DFT results

C₂₂H₂₀CuN₄O₆ (space group P-1, #2); r2SCAN+rVV10 shifted to the HSE06 gap; onset of direct absorption at 1 per μm: 3.36 eV; theoretical onset above band gap: 0.03 eV; onset of direct absorption at 10 per μm: 4.85 eV; direct absorption at 589 nm: 0.00 per μm; efficiency of an ideal solar cell 0.5 μm thick by direct absorption: 0.5 %